Computed values

Formula; System; Functional; Remark; Result
aqueous oxidation of the Si-As bond of SiH2(OH)-AsH2 (a cluster model of arsenic-doped silicon) by H2O2; 1 M etchant, +3 explicit H2O, multi-step oxidation; DLPNO-CCSD(T)/CBS//B3LYP-D4 plus ωB97M-V/SMD solvation; "this method missed its lab check; in ωB97M-V/SMD it lies below a neighboring minimum, so is no barrier from that side"; Gibbs free energy of the first transition state (Si-O bond formation and H transfer) relative to the separated reactants at 25 °C 74.2 kJ mol⁻¹
gas-phase electron-impact dissociative ionization e + InF2Br → InF2⁺ + Br + 2e; -; PBE0-D3(BJ)//ωB97X-D3(BJ); not checked against measurements; thermochemical reaction threshold ΔE(0 K) 12.12 eV
α-cristobalite SiO2(101) with 4.9 single silanols per nm²; "F atom (bonded to W; accepting an H bond from O; one of 4 alike) of intact adsorbed WOF4, coverage 0.61 per nm²"; PBEsol ΔSCF on r2SCAN+rVV10 geometries; its lab check passed, but had no case like this; binding energy Eb of the fluorine 1s level with respect to the vacuum level of the surface without adsorbates (calibrated to one measured line) 691.88 eV
bare W(110) slab; "reaction MoOCl4 → MoOCl3* + Cl* at a full inhibitor layer of butanethiol (bound by BuSH → C4H9* + S* + ½ H2; 2.7 per nm²), less one molecule per cell,, 1.48 nm² surface unit cell"; r2SCAN+rVV10; not checked against measurements; "energy of the transition state with respect to the separated reactants -4.98 eV; activation barrier from the adsorbed state 0.09 eV"
isolated neutral Ni–Ta atom pair; lowest-lying state found, measured from the free-atom dissociation limit; scalar-relativistic MP2; "not checked against measurements; less sure, as one determinant describes the pair poorly"; "interatomic potential at 0.8 Å 388.8 eV; interatomic potential at 0.9 Å 222.0 eV"
gaseous SnMe3(SiCl3)⁻; doublet, anion of: trimethyl(trichlorosilyl)tin; ωB97X-D3(BJ); -; E_ZPE 3.046 eV
conversion of surface-bound MoOF4 and Si(CH3)3 into surface-bound MoOF3 and SiF(CH3)3 on Mo(110); -; RPBE//rev-vdW-DF2; this method puts whole depositions too far uphill; ΔEr (each adsorbed species calculated separately) -0.85 eV
(100) surface of rock salt (Fm-3m) MgO; with water at a chemical potential of -1.0 eV from a free molecule's energy at 0 K, lowest termination found; r2SCAN+rVV10; not checked against measurements; water coverage 14.3 H2O per nm²